Calculated properties

According to HSE06+D3(BJ), 1T-SiTe2 (P-3m1) (+2% uniaxial strain along [11-20], other dimensions held) has a calculated band gap of 0.00 eV.
At the r²SCAN level, orthorhombic lanthanum copper oxide shows a density of states within about 0.4 eV of the Fermi level of 0.141 states/eV per atom.
According to Stillinger-Weber (force field), Cd8SeTe7 (P-42m, no. 111) (remark: without LO-TO splitting) has a top optical phonon of 226 cm⁻¹.
At the HSE level, InAl2B2N5 (Imm2, no. 44) (-1.5% uniaxial deformation along [001]) shows a lowest optical phonon at the zone centre (negative if imaginary) of 142.0 cm⁻¹.
At the PET-MAD-S 1.6 (machine-learned potential) level, Ba2SrY (Pmmm, no. 47) shows an energy of formation of 0.22 eV per atom.
According to LAK, MgZnS2 (Pmc21, no. 26) (remark: doubtful: it includes the strain energy of another functional's geometry) has an energy of formation of -1.40 eV per atom.
At the HSE level, AuAsO4 (I-4, no. 82) shows a calculated band gap of 3.74 eV.
According to PBEsol+DMFT, Mn4SSe3 (Cm, no. 8) (remark: not the ground state) has a largest lasting moment of a d shell in the paramagnet of 4.815 μB and a largest instantaneous moment of a d shell of 4.833 μB.